Simulation summary

DFT (r2SCAN) predicts that Al dissolved in NiSi2 (#225) (rich limits from the elemental reference phases or the onset of spontaneous vacancy formation, neglecting secondary compound phases) (remark: this method missed its lab check; this route is in doubt) has a Q (V_Si mechanism, equilibrium, Ni-rich, from the most stable site) of 1.48 eV and a Q (V_Si mechanism, equilibrium, Si-rich, from the most stable site) of 1.65 eV.
PBEsol on r2SCAN geometries gives K dissolved in TiSi (#62) (rich limits from the elemental reference phases or the onset of spontaneous vacancy formation, neglecting secondary compound phases) (remark: the same calculation in r2SCAN missed its lab check; this route is in doubt) a Q (V_Si mechanism, equilibrium, Ti-rich, from the most stable site) of 2.05 eV and a Q (V_Si mechanism, equilibrium, Si-rich, from the most stable site) of 6.28 eV.